At the r²SCAN ΔSCF on r²SCAN+rVV10 geometries level, a surface Ti atom (bonded to 5 N and H, and to B of the adsorbate; 0.1 Å below the adsorbate-free surface's top heavy atom) beside the adsorbed product of the step BH3 → BH2* + H* on clean (100) surface of TiN (surface coverage 0.86 nm⁻²) (remark: its lab check passed, but had no case like this; the product may have lower forms) shows a core-level Ti 2p3/2 binding-energy shift (relative to the substrate's own line) of 0.14 eV, an initial-state part of the Ti 2p3/2 shift (relative to the substrate's own line) of 0.26 eV and a final-state (screening) part of the Ti 2p3/2 shift (relative to the substrate's own line) of -0.12 eV.